First-principles data

elementary step cyclo[CH2CH2CH2CH2CH2]* → cyclo[CH2CH2CH2CH2CH]* + H* on the Al/Ni-terminated NiAl(110) surface / optB88-vdW//rev-vdW-DF2 (remark: not checked against measurements) / ΔE of reaction with adsorbates at infinite separation 0.71 eV
the reaction SiCH3* → CH3* + Si* on Ru/Si-terminated CsCl-type RuSi(110) / r²SCAN+rVV10//rev-vdW-DF2 (remark: not checked against measurements) / ΔE of reaction with adsorbates at infinite separation 1.19 eV